Simulation summary

Compound & Space group & System & Method & Result \\
\hline
NiFe₃O₆ & Cmmm, #65 & -3% uniaxial strain along [001] & r2SCAN & distance from iron to the furthest atom in its first coordination sphere 1.929 angstrom; average transverse strain 0.821 % \\
Fe2Pd2Ni3 & C2/m & +1.6% biaxial strain in the (001) plane & PBEsol & distance from iron to the furthest atom in its first coordination sphere 2.688 angstrom; lattice strain perpendicular to the (001) planes -1.650 % \\
Ag2FeSnS4 & Fmm2 & -1% biaxial strain in the (001) plane & PBEsol & distance from iron to the furthest atom in its first coordination sphere 2.243 angstrom; lattice strain perpendicular to the (001) planes 1.353 % \\
Fe2CoCuB4 & Imm2 & - & PBEsol & distance from iron to the furthest atom in its first coordination sphere 2.160 angstrom \\